Calculated properties

## As2RhSr2 (C2/m, monoclinic)
r2SCAN+rVV10 results
formation energy: -1.02 eV/atom

## La4ZnSn3 (Pmm2)
DFT-r2SCAN results
formation energy: -0.78 eV/atom

## Al3C3Ta4Y2 (C2/c, monoclinic)
DFT-r2SCAN results
formation energy: -0.66 eV/atom

## Ag3CrF6I2 (C2/m, monoclinic)
r2SCAN+U results
formation energy: -1.57 eV/atom

## antiperovskite BiCa3N (Pm-3m, cubic)
DFT-r2SCAN results
formation energy: -1.22 eV/atom

## Ba2RhPd3In4 (P-4m2)
DFT-r2SCAN results
formation energy: -0.63 eV/atom

## Tl2UPuBr8 (P2/m)
r2SCAN+U results
formation energy: -1.56 eV/atom

## CrH6K2Na (Fm-3m, cubic)
DFT-r2SCAN results
formation energy: -0.31 eV/atom

## HfSi2Ti2 (P4/mbm, tetragonal)
DFT-r2SCAN results
formation energy: -0.78 eV/atom

## Cl2Cu3F6Ti (C2/m, monoclinic)
r2SCAN+U results
formation energy: -2.12 eV/atom

## Ag2ZnSnTe4 (I-42m)
r2SCAN+rVV10 results
formation energy: -0.21 eV/atom

## YAg3Ga (Pmmn)
DFT-r2SCAN results
formation energy: -0.24 eV/atom

## Rh4Y5Zn (P4/mmm, tetragonal)
DFT-r2SCAN results
formation energy: -0.78 eV/atom

## Zr2Ir3Si5 (Ibam)
DFT-r2SCAN results
formation energy: -0.91 eV/atom

## ordered LaMg0.5Zn0.5 (P4/mmm, tetragonal)
DFT-r2SCAN results
formation energy: -0.19 eV/atom

## AlV2Zn (P4/mmm, tetragonal)
DFT-r2SCAN results
formation energy: -0.25 eV/atom